DFT results

a KHoS2(10-11) [R-3m]/AgAlS2(110) [I-42d] stack was studied in r2SCAN+rVV10 with HSE06 band edges (remark: 4f levels left out), where its valence offset (film less substrate) equals -0.27 eV and its conduction offset (film less substrate) equals -0.28 eV.
a MgAl2Se4(0001) [R-3m]/KAuO2(011) [Pmmm] stack was studied in r2SCAN+rVV10 with HSE06 band edges, where its valence offset (film less substrate) equals 0.57 eV and its conduction offset (film less substrate) equals -0.37 eV.
a KMgH3(110) [Pm-3m]/ZnGa2O4(110) [Fd-3m] stack was studied in r2SCAN+rVV10 with HSE06 band edges, where its valence offset (film less substrate) equals 0.69 eV and its conduction offset (film less substrate) equals -0.12 eV.
a Ba2MgWO6(100) [Fm-3m]/BaSrTi2O6(110) [I4mm] [perovskite (100)] stack was studied in r2SCAN+rVV10 with HSE06 band edges, where its valence offset (film less substrate) equals -0.47 eV and its conduction offset (film less substrate) equals 0.51 eV.
a ZnPtF6(01-12) [R-3]/CaGe2O5(10-1) [P-1] stack was studied in r2SCAN+rVV10 with HSE06 band edges, where its valence offset (film less substrate) equals -1.27 eV and its conduction offset (film less substrate) equals -1.67 eV.
Within r2SCAN+rVV10 with HSE06 band edges, a BeAl2O4(100) [Pnma]/MoS2(0001) [P63/mmc] stack is found to have a valence offset (film less substrate) of -0.82 eV and a conduction offset (film less substrate) of 6.14 eV.
a BP(110) [F-43m]/BeF2(10-11) [P3121] stack was studied in r2SCAN+rVV10 with HSE06 band edges, where its valence offset (film less substrate) equals 6.33 eV and its conduction offset (film less substrate) equals -2.78 eV.
Within r2SCAN+rVV10 with HSE06 band edges, a CsICl2(01-12) [R-3m]/CuAlTe2(103) [I-42d] stack is found to have a valence offset (film less substrate) of -1.22 eV and a conduction offset (film less substrate) of -0.12 eV.